First-principles data

Formula, Space group, System, Method, Remark, Result
Heusler MnCo2Si, Fm-3m, "Ta substituting for Co, 1 in 16", HISS, "doubtful: the average over energy may be far from the value at the Fermi level itself, and can even change the other way", spin polarisation near the Fermi level 10.71 %
Cu2AsO4, I41/amd, "neutral Cu vacancy, 28-atom cell", hybrid DFT (HSE06), -, density of states within about 0.4 eV of the Fermi level 0.162 states/eV per atom; spin polarisation near the Fermi level -99.81 %; net spin moment of the cell 5 μB; largest spin moment on one atom 0.654 μB
Sc4InAl2N7, Cm, "neutral In-on-Al antisite (site 2 of 2), 42-atom cell", vdW-DF, -, calculated widest gap near the Fermi level 1.137 eV; calculated gap between filled and empty levels 1.137 eV
SrZnGa, No. 194, "silver on the zinc site, substituted fraction x = 1/8", hybrid DFT (HSE06), -, substitution energy 0.2 eV
BaPd5Au7, No. 44, -, DFT (PBEsol), -, energy of formation -0.2 eV/atom
NaCaVO4, No. 63, "titanium on the vanadium site, substituted fraction x = 1/4", DFT (LDA), doubtful: it includes the strain energy of another functional's geometry, substitution energy 1.5 eV
ordered In0.4Ga0.6As0.6Sb0.4(010), No. 8, 8.5 Å slab, DFT (r2SCAN), -, surface energy 0.5 J/m2
vanadium aluminum carbide MAX phase, No. 194, "bromine on the carbon site, substituted fraction x = 1/8", DFT (r2SCAN), -, substitution energy 5.9 eV
Ba2Mg4InGa3, P-4m2, "Cd substituting for Mg (site 2 of 3), 1 in 16", DFT (LDA), -, density of states within about 0.4 eV of the Fermi level 0.627 states/eV per atom
BiIn2SbTe6, No. 6, "2D sheet, 1-layer-thick film", DFT (LDA), doubtful, electron affinity 5.0 eV
Mg3Hf2TiPd6, No. 65, -, MACE-MPA-0 (machine-learned potential), -, shear modulus (Hill average) 28.84 GPa; Young's modulus (Hill average) 77.59 GPa; highest zone-centre vibration of the computed cell 257.9 cm⁻¹; Poisson's ratio (Hill average) 0.345; longitudinal speed of sound in a polycrystal 3.676 km/s; transverse speed of sound in a polycrystal 1.787 km/s
ordered In0.5Ga0.5Te(101), No. 140, 5.2 Å slab, DFT (LDA), doubtful: it includes the strain energy of another functional's geometry, surface energy 0.3 J/m2
Ta2Nb3VN6, No. 187, "tungsten on the niobium site (site 2 of 2), substituted fraction x = 1/12", DFT (r2SCAN), -, substitution energy 2.1 eV
TiWN2, P3m1, -, PET-MAD-S 1.6 (machine-learned potential), -, energy of formation -0.9 eV/atom
Sb6Se2Te7, No. 8, "2D sheet, 2-layer slab", HSE06+D3, -, cleavage energy 0.3 J/m2
RbTlS, No. 156, "tellurium on the sulfur site, substituted fraction x = 1/9", hybrid DFT (HSE06), -, calculated widest gap near the Fermi level 2.185 eV; calculated gap between filled and empty levels 2.185 eV